Simulation summary

We ran PBEsol+DMFT at 600 K with a fixed double counting on orthorhombic Co2PdS4 (Imma) (double counting: fixed, bands: pbesol, kelvin: 600) and found that its magnetic ions' share of the states at the poorer edge of the gap by DMFT, taken as 0 if there is no gap or a wide band sets it is 0.00 %. When triclinic Au5CuSe3 (P-1) is calculated with r²SCAN+rVV10, the magnetic moment is 0.00 μB per atom. When tetragonal Mn2NbSb (I4/mmm) is calculated with r2SCAN, the largest atomic moment is 3.64 μB, the magnetisation is 0.94 T, the size of the spin polarisation at Fermi level is 10 % and the lead of parallel spins over the best other order is 46 meV per magnetic atom. We ran r²SCAN+rVV10 on monoclinic S5Sb2Si (P21/c) and found that its density is 3.51 g/cm³, its energy above competing phases is 1 meV/atom and its cohesive energy is 3.71 eV/atom. We ran r2SCAN on cubic GeMn8Nb4Sn3 (Pm-3m) and found that its density is 7.98 g/cm³, its energy above competing phases is 59 meV/atom, its cohesive energy is 4.19 eV/atom and its states at Fermi level is 0.39 per eV per atom. We ran r²SCANh on monoclinic B4BeC4Mg (Cm) and found that its calculated least direct gap is 1.98 eV, its density is 2.40 g/cm³ and its energy above competing phases is 38 meV/atom. We ran r2SCAN on triclinic Mg3O5Pt (P-1) (NSP calculation) and found that its calculated band gap is 2.20 eV. We ran r2SCAN on trigonal In2Rh3Y (P-3m1) and found that its formation energy is -0.71 eV per atom. We ran HSE06 on monoclinic BaCoO2 (C2) and found that its calculated least direct gap is 2.19 eV and its calculated band gap with spin-orbit coupling is 2.18 eV. When Mn3NiSi4 (P21) is calculated with r2SCAN, the volume is 11.6 Å³ per atom. We ran r²SCAN+rVV10 on tetragonal Al2CuO6Sb (I41/amd) and found that its magnetic moment is 0.00 μB per atom. When the chalcopyrite zinc tin arsenide(110) surface is calculated with r²SCAN+rVV10, the ionization energy is 5.07 eV. We ran r2SCAN on monoclinic Ba2BeN2 (C2/m) and found that its formation energy is -0.84 eV per atom. When trigonal CrFeLaMnN4 (P31) is calculated with r2SCAN, the density is 5.84 g/cm³, the energy above competing phases is 107 meV/atom, the cohesive energy is 5.07 eV/atom and the states at Fermi level is 0.15 per eV per atom. When tetragonal F8HfMn (P42/mmc) is calculated with r2SCAN (remark: the crystal is unstable), the energy to give off F2 is 2.21 eV per molecule. We ran r2SCAN on rhombohedral GaN3Zn3 (R3m) and found that its volume is 11.6 Å³ per atom. We ran r2SCAN on rhombohedral GeSn2 (R-3m) and found that its volume is 24.5 Å³ per atom. We ran r²SCAN+rVV10 on Cu2HgRuSe4 (P21) and found that its density is 7.93 g/cm³, its energy above competing phases is 58 meV/atom, its cohesive energy is 3.58 eV/atom and its states at Fermi level is 0.04 per eV per atom. We ran r2SCAN on tetragonal C5CaCo4RuY4 (P42/m) and found that its density is 5.59 g/cm³, its energy above competing phases is 62 meV/atom, its cohesive energy is 5.73 eV/atom and its states at Fermi level is 0.37 per eV per atom. When triclinic GdO4Zr (P1) is calculated with r2SCAN, the volume is 13.8 Å³ per atom. When tetragonal Pt2Se (P-4m2) is calculated with r²SCAN+rVV10, the calculated band gap is 0.00 eV. We ran r2SCAN on triclinic Ba2Te5Ti2 (P-1) and found that its formation energy is -1.30 eV per atom. When Pb8O7S (Pm) is calculated with HSE06, the calculated band gap is 1.70 eV. When triclinic BaO5Ru2 (P-1) is calculated with r2SCAN, the largest atomic moment is 0.89 μB and the magnetisation is 0.00 T.